Calculated properties

breakdown of CCHC(C)CHCHCC already adsorbed on ruthenium (0001) into CCHCCHCHCC* and adsorbed C by r2SCAN+rVV10//rev-vdW-DF2 (remark: not checked against measurements) => reaction energy (each species adsorbed separately) -0.14 eV
a-InGaZnO4 at a low density of 4.75 g/cm³, O atom (bonded to 2 In and 1 Zn; 3.38 Å from the defect) at an O vacancy holding two H (charge +2; as one H on metal and a hydroxyl; the missing O was bonded to 2 In and 1 Ga; nearest metals Ga at 1.7 Å, In at 2.0 Å, In at 2.4 Å, Ga at 3.3 Å and Zn at 3.8 Å) by r²SCAN (remark: such values missed their lab check; a learned potential made the glass) => quadrupole coupling C_Q of ¹⁷O 3.91 MHz, field-gradient asymmetry η 0.75
an isolated pair of neutral N and Nb atoms, lowest electronic state found, head-on collision, by centre-of-mass energy by scalar-relativistic Hartree-Fock (remark: not checked against measurements) => distance of closest approach (at 1000 eV) 0.4184 Å, distance of closest approach (at 3000 eV) 0.2706 Å
a-In-Zn-O (cation ratio In:Zn = 1:2), Zn atom (bonded to 4 O at 1.95 to 1.99 Å), pristine structure from quench run 2 by r²SCAN (remark: such values missed their lab check; a learned potential made the glass) => quadrupole coupling C_Q of ⁶⁷Zn 9.3 MHz, field-gradient asymmetry η 0.75
reaction NbFCl2(g) + e⁻ → NbCl2⁻(g) + F(g) by B2GP-PLYP-D3(BJ)//ωB97X-D3(BJ) (remark: not checked against measurements; a ground state's spin is unsure) => thermochemical threshold energy at 0 K 4.51 eV
gas-phase dissociative electron attachment e⁻ + ZnMePh → ZnMe + Ph⁻ by PBE0-D3(BJ)//ωB97X-D3(BJ) (remark: not checked against measurements) => thermochemical threshold energy at 0 K 2.48 eV
gas-phase dissociation Mn(MeCp)(CO)⁺ → Mn(MeCp)⁺ + CO by ωB97M-V//ωB97X-D3(BJ) (remark: not checked against measurements) => dissociation energy at 0 K 1.16 eV
fcc yttrium(II) hydride, r2SCAN-optimized geometry by LAK + Boltzmann transport with a constant mean free path (remark: the same calculation in r2SCAN missed its lab check) => ordinary weak-field Hall coefficient at 295 K (negative if electron-like) 0.129 ×10⁻¹⁰ m³/C
gallium(III) arsenide (GaAs), copper interstitial, charge state +1, free-carrier scattering neglected, defect concentration 1 × 10²⁰ cm⁻³ by PBEsol (partly with r2SCAN force constants) + T-matrix and Boltzmann transport (remark: the same calculation in r2SCAN missed its lab check on dopants that give free carriers; the defect's scattering is probably a little low; rough, as an atom is too loosely held to be harmonic; rough, as it relaxed to another structure than r2SCAN's; that move may be an artifact of one k-point) => lattice thermal conductivity at 200 K 25.0 W/(m K), lattice thermal conductivity at 400 K 14.5 W/(m K), lattice thermal conductivity at 600 K 10.3 W/(m K)
bare TiN(100) against amorphous SiO2 terminated by 4.1 OH per nm², initial uptake of bis(ethylbenzene)molybdenum after the inhibitor ethanol (100 Pa; a layer with a one-molecule gap in each cell wherever it stays), 10 Pa precursor partial pressure by transition-state theory on rev-vdW-DF2//r2SCAN+rVV10 (no better than guessing on published processes) (remark: this method missed its lab check on sticking probabilities; first steps on ideal surfaces, not a film's selectivity; one patch of a glass that a learned potential made; the limits are for a further step that takes 1 s or no time; the slab has a lower form; this approach missed its lab check on selectivity; uptake on SiO2 is rough; uptake on TiN(100) is rough) => lower limit of log10 of the uptake rate on TiN(100) over that on SiO2 (150 °C) -22.3, lower limit of log10 of the uptake rate on TiN(100) over that on SiO2 (250 °C) -18.0, lower limit of log10 of the uptake rate on TiN(100) over that on SiO2 (350 °C) -15.1, upper limit of log10 of the uptake rate on TiN(100) over that on SiO2 (150 °C) -19.9, upper limit of log10 of the uptake rate on TiN(100) over that on SiO2 (250 °C) -13.5, upper limit of log10 of the uptake rate on TiN(100) over that on SiO2 (350 °C) -9.1
isolated neutral Mg–Al atom pair, most stable electronic state found, E = 0 for the dissociated atoms by scalar-relativistic CCSD(T) (remark: not checked against measurements) => interaction energy (2.4 Å apart) 0.098 eV, interaction energy (2.6 Å apart) -0.205 eV
aqueous equilibrium [SiO(OH)3]⁻ + C2H4O2 ⇌ [Si(C2H3O2)(OH)4]⁻, ligand, in any protonation state: acetate by ωB97M-V/SMD//B3LYP-D4 with no outer waters (remark: not checked against measurements, and ωB97M-V/SMD's mean absolute error on binding constants is 8.1 log units) => log10 of the equilibrium constant at 25 °C 1.0, standard Gibbs energy of reaction at 25 °C -5.4 kJ/mol
elementary step AlH2Br* + * → AlHBr* + H* on Al3Ta(110) with Al termination by harmonic transition-state theory on r2SCAN+rVV10//rev-vdW-DF2 (remark: the same calculation in rev-vdW-DF2 missed its lab check on barriers) => log10 of the forward rate constant in s⁻¹ (200 °C) 5.6, log10 of the forward rate constant in s⁻¹ (300 °C) 7.1, log10 of the forward rate constant in s⁻¹ (400 °C) 8.1, log10 of the reaction probability per collision from the gas (300 °C) 0.0
W-site Hf in amorphous W2N, averaged over sites by RPBE on r2SCAN geometries (remark: not checked against measurements; a learned potential made the glass; sites were chosen for an easy hop of the host's atom) => binding energy to a neighbouring W vacancy (positive if they attract) 0.32 eV, activation energy of the vacancy hop relative to W's own (barrier difference less binding) -1.32 eV
ordered Hf0.5Zr0.5O2 (P-1, triclinic), titanium at the zirconium position, ordered alloy by HSE06 (remark: less sure for a partly filled d or f shell; the host's gap may be too narrow; this method missed its lab check) => transition level above valence band (0/-1) 3.75 eV, transition level below conduction band (0/-1) 1.70 eV
aqueous reaction CH3C(O)OOH + H13FSi9 (SMILES F[Si]12[SiH2][SiH]3[SiH2][SiH]([SiH2][SiH]1[SiH2]3)[SiH2]2) → CH3COOH + H13FOSi9 (SMILES F[Si]12O[SiH]3[SiH2][SiH]([SiH2][SiH]([SiH2]3)[SiH2]1)[SiH2]2), undissociated solutes at 1 mol L⁻¹ in pure water, no explicit solvent molecules by PBE0-D3(BJ)/SMD//B3LYP-D4 (remark: checked against only a few measurements) => Gibbs energy of reaction at 25 °C -482.2 kJ/mol